Ta4N3 (space group I4/mmm), vacancy-ordered rock-salt structure by DFT-r2SCAN -> ΔHf -1.06 eV/atom